Crystal  System  Method  Remark  Shift in the O K-edge absorption threshold with respect to the same atom without the defect [eV]  O K-edge XANES centroid shift (same atom, with defect minus without) [eV]
amorphous In-Ga-Zn oxide (In:Ga:Zn = 1:3:2)  O atom (neighbours Ga at 1.87 Å (which has 4 O), Ga at 1.88 Å (4 O), In at 2.16 Å (5 O); 2.72 Å from the defect) at an O vacancy (charge +2; the missing O was bonded to 2 In and 1 Ga; nearest metals In at 2.2 Å, Ga at 2.8 Å, In at 3.0 Å, Zn at 3.2 Å and Ga at 3.3 Å)  r2SCAN with half a core hole  such values missed their lab check; a learned potential made the glass  -0.75  -0.18
a-InGaZnO4 (cooling rate 3 K/ps)  O atom (neighbours Zn at 1.98 Å (which has 4 O), In at 2.08 Å (5 O), In at 2.13 Å (5 O), In at 2.54 Å (4 O); 3.09 Å from the defect) at an O vacancy (charge 0; the missing O was bonded to 3 In; nearest metals In at 1.9 Å, In at 2.0 Å, In at 2.1 Å, Zn at 2.9 Å and Ga at 3.4 Å)  LAK with a full core hole on r2SCAN geometries  such values missed their lab check; a learned potential made the glass  -0.70  0.01
amorphous Ga-Zn-O with Ga:Zn = 1:1  O atom (neighbours Ga at 1.91 Å (which has 4 O), Ga at 1.92 Å (4 O), Ga at 1.98 Å (4 O); 2.19 Å from the defect) at an O vacancy (charge +2; the missing O was bonded to 3 Ga; nearest metals Ga at 1.8 Å, Ga at 1.8 Å, Ga at 2.3 Å, Zn at 3.3 Å and Zn at 3.4 Å)  r2SCAN with half a core hole  such values missed their lab check; a learned potential made the glass; includes a lasting rearrangement of the glass  0.22  -0.33